1. VCrC2 in R-3m, no. 166: r2SCAN meta-GGA first-neighbor distance r(Cr–C) 2.07 Å, first-neighbor distance r(V–C) 2.07 Å
2. C9H9ClO3 in P21, no. 4: r2SCAN+rVV10 first-neighbor distance r(H–O) 1.01 Å, first-neighbor distance r(C–H) 1.08 Å, first-neighbor distance r(C–O) 1.23 Å, smallest carbon–carbon separation d_min 1.38 Å, first-neighbor distance r(C–Cl) 1.74 Å
3. Zn2Ga4Sn in C2/m: r2SCAN meta-GGA smallest zinc–zinc separation d_min 2.46 Å, smallest gallium–gallium separation d_min 2.60 Å, first-neighbor distance r(Ga–Sn) 3.09 Å
4. Ti3NbGa in P21/m, no. 11: r2SCAN meta-GGA smallest titanium–titanium separation d_min 2.72 Å, first-neighbor distance r(Ti–Ga) 2.73 Å, first-neighbor distance r(Nb–Ga) 2.80 Å